First-principles data

Within HSEsol, CuCoSnSe4 (Imma) (+3% biaxial strain in the (001) plane, other dimensions held) is found to have a theoretical lowest direct band-gap energy E_dir of 0.765 eV.
Within PBEsol+U, Cs2MoI6 (P-3m1) (on the lattice of Cs2UI6) is found to have a density of electronic states g(E) within roughly 0.2 eV on either side of the Fermi level of 0.600 states/eV per atom, a spin polarisation of the electronic states near the Fermi level of 99.97 % and a largest on-site spin moment of 1.549 μB.
Gd6UO12 (R-3) was studied in HISS, where its theoretical energy band gap equals 4.25 eV.
CuAgN2C2O2 (P-1) (ordered, space group P-1, 100% unlike pairs) was studied in HSE06+D3(BJ), where its theoretical energy band gap equals 3.14 eV.